Computed values

hexagonal Ga3IrTi2 [P63/mmc], (10-10) surface plane by DFT-r2SCAN (remark: on (10−10), next to Ti) -> barrier to splitting adsorbed H2 in r2SCAN 0.09 eV, transition-state energy for splitting H2 in r2SCAN -0.28 eV, energy of H2's fragments side by side in r2SCAN -0.65 eV
Zr2Fe12P7 [P-6], (10-10) surface by DFT-r2SCAN (remark: on the Fe2P side of (10−10), next to Fe) -> barrier to splitting adsorbed H2 in r2SCAN 0.22 eV, energy of H2's fragments side by side in r2SCAN -0.69 eV, transition-state energy for splitting H2 in r2SCAN -0.21 eV